Simulation summary

Calculations on a substrate-free HfO2 film 6 cation layers thick, cut parallel to the (101) plane of the tetragonal P42/nmc crystal (Miller indices referred to the 3.6 × 3.6 × 5.2 Å cell, 2 H2O per face, 2 Y_Hf + 1 V_O per 45 Å² surface cell, dopants in the middle layers) with PBEsol on r2SCAN+rVV10 geometries (remark: not checked against measurements; the doped film is only metastable) yield a ΔE_sol (host + bixbyite Y2O3 → doped host + monoclinic HfO2) of -0.398 eV per Y.
With r2SCAN on r2SCAN+rVV10 geometries, we obtain for a free-standing (111) slab of polar orthorhombic (Pca21) ZrO2 with 6 cation layers (polar axis c, 1 OH⁻ on the positive face and 1 H⁺ on the negative face, with 2 Y for Zr and 1 O vacancy per 46 Å² cell, dopants in the outermost cation layer at the negative face) (remark: not checked against measurements; includes a lasting rearrangement of the host) a ΔE_sol (host + bixbyite Y2O3 → doped host + monoclinic ZrO2) of -0.395 eV per Y.